First-principles data

## Ag2Y [I4/mmm], (100) slab, 9.1 Å slab
LDA results
work function: 3.79 eV

## BiSbTe3 [P21/m], sheet, 1 layer
PBE+D3(BJ) results
cleavage energy E_cl: 0.47 J m-2